Within dielectric-dependent range-separated hybrid r2SCAN, C interstitial inside the layer of free-standing monolayer 2H-MoS2 (remark: the same atoms are lower as another defect; a charge is only barely stable; such values missed their lab check) is found to have a (+2/+1) charge transition level above the VBM of 0.64 eV, a (+2/+1) charge transition level below the CBM of 2.11 eV, a charge-state transition energy E(+2/+1) on the absolute vacuum scale of -6.01 eV, a (+1/0) charge transition level above the VBM of 0.73 eV, a (+1/0) charge transition level below the CBM of 2.02 eV and a charge-state transition energy E(+1/0) on the absolute vacuum scale of -5.93 eV.
The point defect Cr_Hf in HfZrO4 (HZO) in P21 (alloy with ordered site occupancies) was studied in r2SCAN with HSE06 band edges (remark: less sure for a partly filled d or f shell; the host's gap may be too narrow; this method missed its lab check), where its (-1/-2) charge transition level above the VBM equals 4.45 eV and its (-1/-2) charge transition level below the CBM equals 1.26 eV.
Zr vacancy in freestanding monolayer 1T-ZrSe2 was studied in dielectric-dependent range-separated hybrid r2SCAN (remark: such values missed their lab check), where its (+2/0) charge transition level above the VBM equals 0.21 eV, its (+2/0) charge transition level below the CBM equals 1.62 eV, its charge-state transition energy E(+2/0) on the absolute vacuum scale equals -6.29 eV, its (0/-2) charge transition level above the VBM equals 1.20 eV, its (0/-2) charge transition level below the CBM equals 0.62 eV and its charge-state transition energy E(0/-2) on the absolute vacuum scale equals -5.29 eV.
Within G0W0 from r2SCAN + r2SCAN relaxation energies, the point defect Pd_Si in alpha-silicon nitride in P31c (6c Wyckoff site, 4 N neighbors, mean distance 1.74 Å) (remark: less sure for a partly filled d or f shell; a charge may not be stable; the carriers may be the host's own; the host's gap may be too narrow; not converged with the cell's size; not checked against measurements) is found to have a (+2/+1) charge transition level above the VBM of 0.21 eV.
Within r2SCAN+rVV10 with spin–orbit coupling, Sb substituting for W in free-standing monolayer 2H-WSe2 (remark: such values missed their lab check) is found to have a (+1/0) charge transition level above the VBM of -0.16 eV, a (+1/0) charge transition level below the CBM of 1.57 eV, a charge-state transition energy E(+1/0) on the absolute vacuum scale of -5.25 eV, a (0/-1) charge transition level above the VBM of 0.67 eV, a (0/-1) charge transition level below the CBM of 0.74 eV and a charge-state transition energy E(0/-1) on the absolute vacuum scale of -4.42 eV.
The point defect W_Ga in ZnInGaO4 (indium gallium zinc oxide) in R3m was studied in G0W0 from r2SCAN + r2SCAN relaxation energies (remark: spin-orbit coupling matters here, and is left out; less sure for a partly filled d or f shell; an unsure finite-size correction; the host's gap may be too narrow; not converged with the cell's size; not checked against measurements), where its (+3/+2) charge transition level above the VBM equals 2.46 eV.
Within HSE06 hybrid DFT, the point defect Cl_i in wurtzite cadmium selenide (remark: a lower state may be missing; spin-orbit coupling matters here, and is left out; the guest may have taken a host atom's site; this method missed its lab check) is found to have a (+1/-1) charge transition level above the VBM of 0.93 eV and a (+1/-1) charge transition level below the CBM of 0.66 eV.
Within r2SCAN with HSE06 band edges, the point defect Ag_C in zinc-blende silicon carbide (remark: less sure for a partly filled d or f shell) is found to have a (+2/+1) charge transition level above the VBM of 1.73 eV and a (+2/+1) charge transition level below the CBM of 0.50 eV.
The point defect S_Si in Si (silicon) (total spin moment of 1 μB in the +1 charge state and 0 μB in the 0 charge state) was studied in HSE06 hybrid DFT, where its (+1/0) charge transition level above the VBM equals 0.90 eV and its (+1/0) charge transition level below the CBM equals 0.23 eV. In the lab, Si (Fd-3m) shows a defect level below the conduction band of 0.53 eV (single crystal, for S, S+ level (singly ionised sulfur), donor, thermal emission activation energy, DLTS Arrhenius plot) and a defect level below the conduction band of 0.61 eV (single crystal, for S, donor, singly ionized S center, infrared absorption).
As on Se's site in free-standing monolayer 1T-PtSe2 was studied in HSE06 hybrid DFT (remark: such values missed their lab check), where its (0/-1) charge transition level above the VBM equals 0.97 eV, its (0/-1) charge transition level below the CBM equals 1.01 eV and its charge-state transition energy E(0/-1) on the absolute vacuum scale equals -5.16 eV.
Within r2SCAN with HSE06 band edges + a polaron self-interaction correction, the point defect K_i in polar orthorhombic zirconia (remark: a lower state may be missing; the carriers may be the host's own; the host's gap may be too narrow; the carriers probably lie mostly on the host's atoms) is found to have a (+1/0) charge transition level above the VBM of 4.25 eV and a (+1/0) charge transition level below the CBM of 1.25 eV.
Within G0W0 from r2SCAN + r2SCAN relaxation energies, the point defect Nb_Ge in zinc-blende GeSi (remark: less sure for a partly filled d or f shell; a charge may not be stable; not converged with the cell's size; not checked against measurements) is found to have a (+1/0) charge transition level above the VBM of 0.31 eV.
The point defect Al_C in C (carbon) in Fd-3m was studied in HSE06 hybrid DFT (remark: the host's gap may be too narrow; not checked against measurements), where its (+1/0) charge transition level above the VBM equals 0.17 eV, its (+1/0) charge transition level below the CBM equals 5.13 eV, its (0/-1) charge transition level above the VBM equals 0.93 eV and its (0/-1) charge transition level below the CBM equals 4.37 eV.
K on Mg's site in MgO in Fm-3m was studied in HSE06 hybrid DFT (remark: the host's gap may be too narrow; not checked against measurements), where its (0/-1) charge transition level above the VBM equals 0.55 eV and its (0/-1) charge transition level below the CBM equals 5.99 eV.
The H_i–F_O complex in baddeleyite-type hafnium oxide (3-fold Hf-coordinated O site, mean distance 2.08 Å, total magnetic moment 0 μB for q = +2 and 1 μB for q = +1) was studied in HISS (remark: one charge is never the lowest (negative U); the pair isn't bound at some charges; this method missed its lab check), where its (+2/+1) charge transition level above the VBM equals 6.07 eV and its (+2/+1) charge transition level below the CBM equals 0.51 eV.
Within DD-RSH-CAM, the point defect Mo_Sc in Al7N8Sc in Cm (alloy with ordered site occupancies) (remark: less sure for a partly filled d or f shell) is found to have a (+3/+2) charge transition level above the VBM of 1.71 eV, a (+3/+2) charge transition level below the CBM of 4.31 eV, a (+2/+1) charge transition level above the VBM of 2.28 eV, a (+2/+1) charge transition level below the CBM of 3.74 eV, a (+1/0) charge transition level above the VBM of 4.48 eV and a (+1/0) charge transition level below the CBM of 1.53 eV.
Within DD-r2SCAN, the F_i–P_N complex in GaN (gallium nitride) (most stable configuration of each charge state) (remark: not checked against measurements) is found to have a (+3/+1) charge transition level above the VBM of 1.11 eV, a shift per unit pressure of the (+3/+1) defect level measured from the valence band edge, ET − EV of -13 meV/GPa and a pressure coefficient of the energy separation from the (+3/+1) level up to the CBM of 51 meV/GPa.
Interstitial Ta in B4C in Cm was studied in G0W0 from r2SCAN + r2SCAN relaxation energies (remark: a lower state may be missing; spin-orbit coupling matters here, and is left out; less sure for a partly filled d or f shell; an unsure finite-size correction; the host's gap may be too narrow; not converged with the cell's size; not checked against measurements), where its (+3/+1) charge transition level above the VBM equals 0.93 eV.
Within DD-r2SCAN, the point defect O_i in corundum (alumina) (total spin moment of 1 μB in the +1 charge state and 0 μB in the 0 charge state) is found to have a (+1/0) charge transition level above the VBM of 2.22 eV and a (+1/0) charge transition level below the CBM of 7.93 eV.
The point defect Ti_Ge in tetragonal germanium dioxide (most stable configuration of each charge state) was studied in HSE06 hybrid DFT (remark: not checked against measurements), where its (0/-1) charge transition level above the VBM equals 3.59 eV, its shift per unit pressure of the (0/-1) defect level measured from the valence band edge, ET − EV equals 17 meV/GPa and its pressure coefficient of the energy separation from the (0/-1) level up to the CBM equals 36 meV/GPa.
Within HSE06 + a hydrogenic model with r2SCAN's band mass, the point defect Ag_i in monoclinic gallium oxide (remark: a lower state may be missing; less sure for a partly filled d or f shell; the host's gap may be too narrow; this method missed its lab check) is found to have a (+1/0) charge transition level above the VBM of 4.19 eV and a (+1/0) charge transition level below the CBM of 0.03 eV.
Sn_Se point defect in unsupported puckered 2D SnSe was studied in r2SCAN+rVV10 with spin–orbit coupling (remark: one charge is never the lowest in HSE06 (negative U); such values missed their lab check), where its (+1/0) charge transition level above the VBM equals 0.17 eV, its (+1/0) charge transition level below the CBM equals 1.13 eV and its charge-state transition energy E(+1/0) on the absolute vacuum scale equals -4.48 eV.
isolated sodium adatom on an unsupported 2H-MoTe2 monolayer was studied in HSE06 hybrid DFT (remark: such values missed their lab check), where its (+1/0) charge transition level above the VBM equals 0.98 eV, its (+1/0) charge transition level below the CBM equals 0.59 eV and its charge-state transition energy E(+1/0) on the absolute vacuum scale equals -4.24 eV.
Within r2SCAN meta-GGA, the point defect Cr_Si in α-quartz silica in P3221 (total spin moment of 2 μB in the 0 charge state and 3 μB in the -1 charge state) (remark: this method missed its lab check) is found to have a (0/-1) charge transition level above the VBM of 4.18 eV and a (0/-1) charge transition level below the CBM of 2.42 eV.
The point defect Ru_Ti in Pb2ZrTiO6 (PZT 50/50) in R3m was studied in r2SCAN with HSE06 band edges (remark: less sure for a partly filled d or f shell; a charge may not be stable; the host's gap is unsure), where its (+4/+3) charge transition level above the VBM equals 0.33 eV, its (+4/+3) charge transition level below the CBM equals 3.55 eV, its (+3/+2) charge transition level above the VBM equals 0.41 eV, its (+3/+2) charge transition level below the CBM equals 3.46 eV, its (+2/+1) charge transition level above the VBM equals 0.44 eV and its (+2/+1) charge transition level below the CBM equals 3.44 eV.
Within r2SCAN+rVV10, a vacancy of W in free-standing monolayer WS2 (2H) under 2% biaxial compression (remark: such values missed their lab check) is found to have a (+1/0) charge transition level above the VBM of -0.14 eV, a (+1/0) charge transition level below the CBM of 2.25 eV, a charge-state transition energy E(+1/0) on the absolute vacuum scale of -6.01 eV, a (0/-1) charge transition level above the VBM of 1.17 eV, a (0/-1) charge transition level below the CBM of 0.93 eV and a charge-state transition energy E(0/-1) on the absolute vacuum scale of -4.69 eV.
Pt on Al's site in wurtzite AlN in P63mc was studied in DD-RSH-CAM (remark: spin-orbit coupling matters here, and is left out; less sure for a partly filled d or f shell), where its (0/-1) charge transition level above the VBM equals 3.39 eV, its (0/-1) charge transition level below the CBM equals 3.01 eV, its (-1/-2) charge transition level above the VBM equals 4.25 eV, its (-1/-2) charge transition level below the CBM equals 2.14 eV, its (-2/-3) charge transition level above the VBM equals 5.02 eV and its (-2/-3) charge transition level below the CBM equals 1.38 eV.
an interstitial Ga in organosilicate glass (SiCOH), CH3/Si = 1/3 (most stable site in each amorphous cell, cell-averaged) was studied in PBEsol on r2SCAN geometries (remark: not checked against measurements; the glass is a bond-switching model; inside a band), where its (+2/+1) charge transition level above the VBM equals -0.38 eV.
Within r2SCAN+rVV10 with spin–orbit coupling, free-standing 2H-MoSe2 ML with Ti at one Mo site and an H atom adsorbed beside it (remark: the same atoms are lower as another defect; such values missed their lab check) is found to have a (0/-1) charge transition level above the VBM of 0.50 eV, a (0/-1) charge transition level below the CBM of 0.97 eV and a charge-state transition energy E(0/-1) on the absolute vacuum scale of -4.98 eV.
The point defect Ge_S in hawleyite (cadmium sulfide) was studied in HSE06 hybrid DFT, where its (+4/+2) charge transition level above the VBM equals 0.83 eV, its (+4/+2) charge transition level below the CBM equals 1.28 eV, its (+2/0) charge transition level above the VBM equals 1.06 eV, its (+2/0) charge transition level below the CBM equals 1.04 eV, its (0/-1) charge transition level above the VBM equals 1.73 eV and its (0/-1) charge transition level below the CBM equals 0.38 eV.
In on Sn's site in rutile SnO2 in P42/mnm (in its lowest form at each charge) was studied in DD-r2SCAN (remark: not checked against measurements), where its (0/-1) charge transition level above the VBM equals 1.16 eV, its shift per unit pressure of the (0/-1) defect level measured from the valence band edge, ET − EV equals -5 meV/GPa and its pressure coefficient of the energy separation from the (0/-1) level up to the CBM equals 59 meV/GPa.
C on Cl's site in free-standing monolayer BiOCl was studied in r2SCAN+rVV10 (remark: the same atoms are lower as another defect; such values missed their lab check), where its (+2/-2) charge transition level above the VBM equals 2.38 eV, its (+2/-2) charge transition level below the CBM equals 0.82 eV and its charge-state transition energy E(+2/-2) on the absolute vacuum scale equals -5.33 eV.